Simulation summary

When TaTe5 [Cmcm] is calculated with r2SCAN meta-GGA, the bandwidth of hyperbolic dispersion is 0.00 eV, the chroma √(a*² + b*²) is 7, the L* is 76, the red–green coordinate a* is 0.00, the b* (yellowness/blueness) is 7 and the minimum plasma energy over polarizations is 0.94 eV.

When the terbium gold silicide TbAu₂Si₂ [I4/mmm] is calculated with r2SCAN meta-GGA, the bandwidth of hyperbolic dispersion is 0.00 eV, the chroma √(a*² + b*²) is 1, the L* is 75.5, the red–green coordinate a* is -1, the b* (yellowness/blueness) is -1 and the minimum plasma energy over polarizations is 5.07 eV.

We ran r2SCAN meta-GGA on intermetallic Nb₂Fe₃Co [P6₃/mmc] and found that its bandwidth of hyperbolic dispersion is 0.00 eV, its chroma √(a*² + b*²) is 3, its L* is 82, its red–green coordinate a* is 1, its b* (yellowness/blueness) is 3 and its minimum plasma energy over polarizations is 2.60 eV.

We ran r2SCAN meta-GGA on intermetallic LaGaSn [P3m1] and found that its bandwidth of hyperbolic dispersion is 0.00 eV, its chroma √(a*² + b*²) is 2, its L* is 75, its red–green coordinate a* is 0.00, its b* (yellowness/blueness) is -1.8 and its solar absorptivity of a planar surface is 47 %.

When intermetallic Sc₂Mo [P4/nmm] is calculated with r2SCAN+rVV10, the bandwidth of hyperbolic dispersion is 0.00 eV, the chroma √(a*² + b*²) is 2, the L* is 76, the red–green coordinate a* is 0.00, the b* (yellowness/blueness) is 2 and the minimum plasma energy over polarizations is 1.93 eV.

When intermetallic Nb₆Mo₃Ru [P2₁/m] is calculated with r2SCAN+rVV10, the bandwidth of hyperbolic dispersion is 0.00 eV, the chroma √(a*² + b*²) is 2, the L* is 81.6, the red–green coordinate a* is 1, the b* (yellowness/blueness) is 2 and the minimum plasma energy over polarizations is 5.28 eV.

When Ti3IrO [Cmcm] is calculated with r2SCAN meta-GGA, the bandwidth of hyperbolic dispersion is 0.00 eV, the chroma √(a*² + b*²) is 3, the L* is 77, the red–green coordinate a* is 0.00, the b* (yellowness/blueness) is 3 and the minimum plasma energy over polarizations is 2.74 eV.

When the platinum telluride Pt₃Te₂ [Cmcm] is calculated with r2SCAN meta-GGA, the bandwidth of hyperbolic dispersion is 0.00 eV, the chroma √(a*² + b*²) is 6.6, the L* is 81, the red–green coordinate a* is 2, the b* (yellowness/blueness) is 6 and the minimum plasma energy over polarizations is 2.81 eV.

We ran r2SCAN meta-GGA on the palladium telluride PdTe₅ [P2/m] and found that its bandwidth of hyperbolic dispersion is 0.11 eV, its chroma √(a*² + b*²) is 2, its L* is 87, its red–green coordinate a* is 2, its b* (yellowness/blueness) is 1 and its minimum plasma energy over polarizations is 2.03 eV.

When intermetallic FeCo₂ [I4/mmm] is calculated with r2SCAN meta-GGA, the bandwidth of hyperbolic dispersion is 0.00 eV, the chroma √(a*² + b*²) is 6, the L* is 75.1, the red–green coordinate a* is 6, the b* (yellowness/blueness) is 0.0 and the minimum plasma energy over polarizations is 7.01 eV.

We ran r2SCAN+rVV10 on the lithium yttrium silicide Li₂YSi₂ [I4/mmm] and found that its bandwidth of hyperbolic dispersion is 0.00 eV, its chroma √(a*² + b*²) is 4, its L* is 71, its red–green coordinate a* is -3, its b* (yellowness/blueness) is -2 and its minimum plasma energy over polarizations is 3.19 eV.

We ran r2SCAN meta-GGA on YRh2Si [P63/mmc] and found that its bandwidth of hyperbolic dispersion is 0.00 eV, its chroma √(a*² + b*²) is 4, its L* is 81.3, its red–green coordinate a* is 0.00, its b* (yellowness/blueness) is 4 and its minimum plasma energy over polarizations is 1.82 eV.

When the samarium molybdenum carbide Sm₂Mo₂C₃ [C2/m] is calculated with r2SCAN meta-GGA, the bandwidth of hyperbolic dispersion is 0.00 eV, the chroma √(a*² + b*²) is 2, the L* is 70.7, the red–green coordinate a* is -1, the b* (yellowness/blueness) is 1 and the minimum plasma energy over polarizations is 2.26 eV.

We ran r2SCAN meta-GGA on intermetallic Sr₂ZnAl [R3m] and found that its bandwidth of hyperbolic dispersion is 0.00 eV, its chroma √(a*² + b*²) is 11, its L* is 82, its red–green coordinate a* is 2, its b* (yellowness/blueness) is 11 and its minimum plasma energy over polarizations is 3.39 eV.

When the iron cobalt boride FeCo₂B [Pnma] is calculated with r2SCAN meta-GGA, the bandwidth of hyperbolic dispersion is 0.00 eV, the chroma √(a*² + b*²) is 3, the L* is 81, the red–green coordinate a* is 0.00, the b* (yellowness/blueness) is 3 and the minimum plasma energy over polarizations is 2.80 eV.

When rhombohedral Ni₃C is calculated with r2SCAN meta-GGA, the bandwidth of hyperbolic dispersion is 0.00 eV, the chroma √(a*² + b*²) is 6, the L* is 75, the red–green coordinate a* is 3, the b* (yellowness/blueness) is 6 and the minimum plasma energy over polarizations is 3.43 eV.

We ran r2SCAN meta-GGA on the manganese vanadium sulfide MnVS₃ [R-3] and found that its bandwidth of hyperbolic dispersion is 0.00 eV, its chroma √(a*² + b*²) is 9, its L* is 61, its red–green coordinate a* is -4, its b* (yellowness/blueness) is -9 and its minimum plasma energy over polarizations is 1.24 eV.

We ran r2SCAN meta-GGA on Y3Ni4Ga4 [Immm] and found that its bandwidth of hyperbolic dispersion is 0.00 eV, its chroma √(a*² + b*²) is 3, its L* is 77, its red–green coordinate a* is 3, its b* (yellowness/blueness) is 1 and its minimum plasma energy over polarizations is 2.49 eV.

When the niobium rhodium germanide NbRhGe [Pnma] is calculated with r2SCAN meta-GGA, the bandwidth of hyperbolic dispersion is 0.00 eV, the chroma √(a*² + b*²) is 3, the L* is 79, the red–green coordinate a* is 1, the b* (yellowness/blueness) is 3 and the minimum plasma energy over polarizations is 1.45 eV.

We ran r2SCAN meta-GGA on the ruthenium silicide Ru₃Si₇ [Im-3m] and found that its bandwidth of hyperbolic dispersion is 0.00 eV, its chroma √(a*² + b*²) is 12, its L* is 59.7, its red–green coordinate a* is 4, its b* (yellowness/blueness) is -11 and its minimum plasma energy over polarizations is 2.99 eV.

We ran r2SCAN+rVV10 on intermetallic Ca₂Ni₂Cu [Immm] and found that its bandwidth of hyperbolic dispersion is 0.00 eV, its chroma √(a*² + b*²) is 1, its L* is 76, its red–green coordinate a* is 1, its b* (yellowness/blueness) is -1 and its minimum plasma energy over polarizations is 3.44 eV.

When full-Heusler GaMnCo₂ is calculated with r2SCAN meta-GGA, the bandwidth of hyperbolic dispersion is 0.00 eV, the chroma √(a*² + b*²) is 6, the L* is 76, the red–green coordinate a* is 0.00, the b* (yellowness/blueness) is -6 and the minimum plasma energy over polarizations is 3.28 eV.

We ran r2SCAN meta-GGA on intermetallic HfBi [Cmcm] and found that its bandwidth of hyperbolic dispersion is 0.00 eV, its chroma √(a*² + b*²) is 3, its L* is 76, its red–green coordinate a* is 0.00, its b* (yellowness/blueness) is 3 and its minimum plasma energy over polarizations is 2.00 eV.

When intermetallic Hf₆RePb₂ [P-62m] is calculated with r2SCAN+rVV10, the bandwidth of hyperbolic dispersion is 0.00 eV, the chroma √(a*² + b*²) is 2, the L* is 75, the red–green coordinate a* is 2, the b* (yellowness/blueness) is 0.0 and the minimum plasma energy over polarizations is 2.20 eV.

We ran r2SCAN meta-GGA on the yttrium indium telluride Y₄InTe₃ [Cmmm] and found that its bandwidth of hyperbolic dispersion is 0.00 eV, its chroma √(a*² + b*²) is 6, its L* is 65, its red–green coordinate a* is 1, its b* (yellowness/blueness) is 6 and its minimum plasma energy over polarizations is 3.26 eV.

We ran r2SCAN+rVV10 on the nickel manganese telluride Ni₂MnTe₃ [P2₁/m] and found that its bandwidth of hyperbolic dispersion is 0.00 eV, its chroma √(a*² + b*²) is 2, its L* is 69, its red–green coordinate a* is -1, its b* (yellowness/blueness) is -2 and its minimum plasma energy over polarizations is 1.75 eV.

We ran r2SCAN meta-GGA on the lead tantalum sulfide PbTaS₂ [P6₃/mmc] and found that its bandwidth of hyperbolic dispersion is 0.31 eV, its chroma √(a*² + b*²) is 1, its L* is 67.1, its red–green coordinate a* is 0.00, its b* (yellowness/blueness) is -1 and its minimum plasma energy over polarizations is 2.90 eV.

When intermetallic Ca₂TlPb₅ [Pbam] is calculated with r2SCAN+rVV10, the bandwidth of hyperbolic dispersion is 0.00 eV, the chroma √(a*² + b*²) is 2, the L* is 93, the red–green coordinate a* is 1, the b* (yellowness/blueness) is 2 and the minimum plasma energy over polarizations is 5.48 eV.

We ran r2SCAN meta-GGA on Na2MgTl [F-43m] and found that its bandwidth of hyperbolic dispersion is 0.00 eV, its chroma √(a*² + b*²) is 3, its L* is 87.7, its red–green coordinate a* is 2, its b* (yellowness/blueness) is 3 and its minimum plasma energy over polarizations is 4.86 eV.

We ran r2SCAN meta-GGA on Ta2Nb5W5 [C2/m] and found that its bandwidth of hyperbolic dispersion is 0.00 eV, its chroma √(a*² + b*²) is 2, its L* is 79.4, its red–green coordinate a* is 1, its b* (yellowness/blueness) is 2 and its minimum plasma energy over polarizations is 5.73 eV.

We ran r2SCAN meta-GGA on the magnesium nickel germanide Mg₆Ni₁₆Ge₇ [Fm-3m] and found that its bandwidth of hyperbolic dispersion is 0.00 eV, its minimum plasma energy over polarizations is 2.43 eV, its ratio of the second-largest to the largest principal plasma energy is 1, its reflectance contrast between polarisations at 633 nm is 0 points and its imaginary part of the interband dielectric function averaged over 800–2500 nm is 49.9.

When La₃SiN [Pnma] is calculated with r2SCAN meta-GGA, the bandwidth of hyperbolic dispersion is 0.00 eV, the chroma √(a*² + b*²) is 5, the L* is 73, the red–green coordinate a* is 0.00, the b* (yellowness/blueness) is 5 and the minimum plasma energy over polarizations is 1.98 eV.